DFT results

1. the gas-phase ion-pair formation e⁻ + HfCp(OH)2 → HfCp(OH)⁺ + OH⁻ + e⁻: ωB97M-V//ωB97X-D3(BJ) (remark: not checked against measurements) thermochemical threshold energy at 0 K 9.84 eV
2. Si dangling bond back-bonded to three O atoms near the interface of SiO$_{2}$ on Si$_{0.75}$Ge$_{0.25}$(001) strained to Si, 3.6 Å into the amorphous SiO2 from interface 2, total charge 0, reaction: Si-H + H2O → Si-OH + H2: HISS (remark: one path at one site in one model; an end point may not be fully relaxed; not checked against measurements) energy of the transition state relative to the neutral passivated site alone and H2O in the gas 1.53 eV
3. formation of [FeI(H$_{2}$O)$_{5}$]²⁺ from [Fe(H$_{2}$O)$_{6}$]³⁺ and I⁻ in aqueous solution with release of H$_{2}$O: ωB97M-V/SMD//B3LYP-D4 with no outer waters (remark: this method missed its lab check; the method's mean absolute error on like measurements is 8.1 log units) log10 of the binding constant at 25 °C 6.7, standard Gibbs energy of reaction at 25 °C -38.1 kJ/mol
4. wurtzite GaN with Sb on 8.33% of the cation sites, stress-free, one quasi-random Ga44Sb4N48 cell: PBEsol (remark: not checked against measurements) lattice constant a 3.221 Å, lattice constant c 5.251 Å
5. hydroxylated α-Al2O3(0001), with 15.3 bridging OH per nm², Cl atom (in BCl; bonded to B) of the adsorbed product of the step O-H* + O-BCl2* → (O)2BCl* + HCl (earlier: BCl3 binds at O-H and loses Cl as HCl), coverage 0.73 per nm²: HSE06 ΔSCF on r2SCAN+rVV10 geometries (remark: not checked against measurements; the product may have lower forms) core-level Cl 2p3/2 binding-energy shift (relative to Cl bonded to B in gaseous BCl3) -2.85 eV
6. amorphous form of InGaZnO$_{4}$, O atom (neighbours Zn at 1.86 Å (which has 2 O), Zn at 2.00 Å (4 O), Zn at 2.01 Å (4 O), Zn at 2.04 Å (4 O); 2.8 Å from the defect) at an O vacancy (charge +1; the missing O was bonded to 1 Ga and 2 Zn; nearest metals Zn at 1.8 Å, Ga at 1.8 Å, Zn at 2.3 Å, Zn at 2.6 Å and Zn at 3.2 Å): HSE06 on r2SCAN geometries (remark: a learned potential made the glass; it may ionize in a larger cell; this form is never the stable one in HSE06) net s spin on the atom (in its PAW sphere) 0.005 electrons, net p spin on the atom (in its PAW sphere) 0.064 electrons
7. gaseous InMe(OH2), name: aqua(methyl)indium: ωB97M-V//ωB97X-D3(BJ) (remark: not checked against measurements) vertical ionization energy 7.12 eV, adiabatic ionization energy 6.80 eV, adiabatic electron affinity (the anion is in loosely held pieces) 0.20 eV, anion vertical detachment energy (the anion is in loosely held pieces) 0.43 eV
8. cobalt aluminide (CoAl) (Pm-3m, no. 221), bound C–vacancy pair, with the vacancy on the Al site,, C coordinated by 4 Co and 1 Al: r2SCAN+rVV10 on rescaled r2SCAN geometries (remark: not checked against measurements; run without spin, though r2SCAN would give the crystal moments) binding energy of interstitial C to the vacancy (positive if they attract, without zero-point energy) 2.38 eV, binding energy of interstitial C to the vacancy (positive if they attract, with zero-point energy from r2SCAN) 2.41 eV
9. O vacancy with added H near the amorphous Al$_{2}$O$_{3}$/amorphous In$_{3}$GaZn$_{2}$O$_{8}$ interface, 0.6 Å from interface 2 on the amorphous In$_{3}$GaZn$_{2}$O$_{8}$ side: HSE06 (remark: one site in one model; a lower structure may be missing; the passivant doesn't stay bonded at the defect; not checked against measurements) passivation reaction energy (negative if exothermic) exchanging atoms with H2 molecules (Fermi level at mid-gap of amorphous In3GaZn2O8) -1.37 eV
10. carbon (C) (Fd-3m, no. 227), vanadium on a lattice site, defect charge -1, spin moment 2 μ$_{B}$, phonon-electron scattering not included: r2SCAN + T-matrix and Boltzmann transport (remark: this method missed its lab check on dopants that give free carriers; leaves out scattering by the defect's spin or reorientation) lattice thermal conductivity at 300 K (1e17 defects/cm³) 2320 W/(m K), lattice thermal conductivity at 300 K (1e18 defects/cm³) 2160 W/(m K), lattice thermal conductivity at 300 K (1e19 defects/cm³) 1480 W/(m K), lattice thermal conductivity at 300 K (1e20 defects/cm³) 546 W/(m K)
11. second intermediate in the aqueous cleavage of the Si-N bond of Si(NH2)F2-NH2 (a cluster model of silicon nitride) by F⁻, 3 further explicit waters, etchant at 1 mol/L, associative path; at this point: adduct: ωB97M-V/SMD//B3LYP-D4 Si-N Wiberg bond order (bond to the leaving group) 0.72, intrinsic atomic orbital charge on the central Si 1.88 e, intrinsic atomic orbital charge on the leaving N -1.01 e, Si-O Wiberg bond order (new bond) 0.69
12. reaction TiCl4* + SiH3* → TiCl3* + SiH3Cl* on Si-terminated TiSi(210) (axes b < c < a): r2SCAN+rVV10//rev-vdW-DF2 (remark: this method puts whole depositions too far uphill) reaction energy (each species adsorbed separately) 0.08 eV
13. ZrO$_{2}$ in the polar orthorhombic Pca2_1 structure with Ce replacing 12.5% of the cations, the dopants filling adjacent (001) cation planes of the polar phase in turn, stress-free Zr$_{28}$Ce$_{4}$O$_{64}$ supercell, uniform ferroelectric switching through the tetragonal phase: PBEsol (remark: not checked against measurements) switching barrier 14.5 meV per formula unit, energy of the reversed state relative to the start, with the dopants left in place 0.0 meV per formula unit, spontaneous polarization (half the charge switched along c) 47.1 μC/cm²
14. gaseous SiH3(SH), name: (sulfanyl)silane: ωB97M-V//ωB97X-D3(BJ) (remark: not checked against measurements) vertical ionization energy 9.95 eV, adiabatic ionization energy 9.66 eV
15. amorphous In-Ga oxide (In:Ga = 2:1), O atom (bonded to 2 In and 1 Ga; 2.92 Å from the defect) at an O vacancy holding one H (charge -1; as H on metal; the missing O was bonded to 3 In and 1 Ga; nearest metals In at 1.7 Å, Ga at 2.2 Å, In at 2.2 Å, Ga at 2.5 Å and Ga at 3.5 Å): HSE06 on r2SCAN geometries (remark: such values missed their lab check; a learned potential made the glass; metals trap two of the electrons, and in HSE06 such forms are almost never as stable as charge +1) quadrupole coupling C_Q of ¹⁷O 3.71 MHz
16. reaction Ni(acac)2* → Ni(CH3C(O)CHC(CH2)O)(acac)* + H* on Ni/Si-terminated NiSi(111) precovered with 2.6 Si per nm², 1.54 nm² cell, acac: acetylacetonate: RPBE//rev-vdW-DF2 (remark: the reactant is unbound in this method, so this means little) activation barrier from the adsorbed reactant 1.38 eV
17. TiN (100), bare, MoCl5 adsorbed on a full inhibitor layer of methanethiol (bound by MeSH → CH3S* + ½ H2; 6.2 per nm²), less one molecule per cell,, A = 1.78 nm², P = 10 Pa: transition-state theory on rev-vdW-DF2//r2SCAN+rVV10 (remark: not checked against measurements; it binds more strongly between the inhibitors; its electronic state is in doubt; the adsorbed precursor is ionized, so this holds only at about one per cell; with estimated vibrations) log10 of the equilibrium fractional coverage by the intact molecule, ignoring reactions (400 °C) -5.4
18. gaseous HfCpH3⁺, doublet, rearranged, cation of: (cyclopentadienyl)trihydridohafnium: ωB97X-D3(BJ) zero-point energy 2.870 eV
19. reaction GaH$_{2}$(AsH$_{3}$)⁺(g) → GaH(AsH$_{3}$)(g) + H⁺(g): ωB97M-V//ωB97X-D3(BJ) (remark: not checked against measurements) dissociation energy at 0 K 9.29 eV
20. LuIrSn (P-62m), r2SCAN structure: r2SCAN + Boltzmann transport with a constant mean free path (remark: this method missed its lab check; so anisotropic that a polycrystal's value can lie far from the mean) apparent carrier density from the size of the mean Hall coefficient at 295 K 1.47 ×10²² cm⁻³, Hall mobility at 295 K per nm of mean free path 2.47 cm²/(V s)
21. W_Hf at the 180° domain wall on (010) in polar orthorhombic Hf$_{0.5}$Zr$_{0.5}$O$_{2}$ (space group Pca2_1), tetragonal distortion pattern retained, polar layers in registry, alternating (001) cation planes, q = +2, defect at fractional coordinates (0, 0, 0) of the nonpolar parent, 53 Å² of wall per defect: HSE06 on r2SCAN+rVV10 geometries (remark: not checked against measurements; uncorrected for its images' field, which can attract the wall) size of its energy difference between the two domains 0.001 eV
22. the reaction HCN* → CH* + N* on Si-terminated IrSi(011) (axes b < a < c): harmonic transition-state theory on RPBE//rev-vdW-DF2 (remark: a much lower path may exist) log10 of the forward rate constant in s⁻¹ (200 °C) -12.9, log10 of the forward rate constant in s⁻¹ (300 °C) -8.4, log10 of the forward rate constant in s⁻¹ (400 °C) -5.2, log10 of the backward rate constant in s⁻¹ (300 °C, per site at unit coverages) 6.1, log10 of the reaction probability per collision from the gas (300 °C) -19.9
23. elementary step HN(CH$_{3}$)$_{2}$* + * → CH$_{3}$NHCH$_{2}$* + H* on Ir(111): harmonic transition-state theory on optB88-vdW//rev-vdW-DF2 (remark: the same calculation in rev-vdW-DF2 missed its lab check on barriers) log10 of the forward rate constant in s⁻¹ (200 °C) 4.5, log10 of the forward rate constant in s⁻¹ (300 °C) 5.9, log10 of the forward rate constant in s⁻¹ (400 °C) 6.9, log10 of the backward rate constant in s⁻¹ (300 °C, per site at unit coverages) 3.6, log10 of the reaction probability per collision from the gas (300 °C) 0.0
24. the gas-phase dissociative ionization e⁻ + AlCl2(SMe) → AlCl(SMe) + Cl⁺ + 2 e⁻: CCSD(T)//ωB97X-D3(BJ) (remark: not checked against measurements) thermochemical threshold energy at 0 K 17.91 eV